Q: What does DFT (PBEsol) give for MgHgZn2TeSe3 (Cm, No. 8)?
A: The ΔH_f is -0.60 eV/atom.

Q: What does r²SCAN+SOC give for AuAgZnIn (F-43m, No. 216)?
A: The ΔH_f is -0.08 eV/atom.